Calculated properties

formula, case, theory, remark, result
the gas-phase dissociative electron attachment e⁻ + SnH3(NHMe) → SnH3⁻ + NHMe, -, CCSD(T)//ωB97X-D3(BJ), not checked against measurements, minimum energy thermochemically required for the reaction at 0 K 0.97 eV
bare Co(0001), "ordered monolayer of the phosphonic acid C4H11O3P (R-PO(OH)2 → RPO3H* + ½ H2, R = butyl), 4.76 molecules per nm², 1 per cell", BEEF-vdW on rev-vdW-DF2 geometries, this kind of calculation missed its lab check; such changes were mostly too negative, work function difference (coated minus uncoated) -1.54 eV